Simulation summary

vdW-DF-cx run on MgLu2Ni9 (space group R3m, rhombohedral) finished: N(E) within ~0.4 eV of EF = 1.072 states/eV per atom, spin polarization near the Fermi level = -2.16 %, largest atomic spin magnetic moment = 0.030 μ_B